Calculated properties

Compound; Space group; Method; Remark; Result
Ti4Si3Pt; Cmmm; DFT-PBEsol; doubtful: it relaxed to a cell whose proportions differ from the given one's by over 8%; room-temperature resistivity 32.7 μΩ·cm
In₅P₃Sb₂; R3m, no. 160; MS0; -; E_f -0.14 eV/atom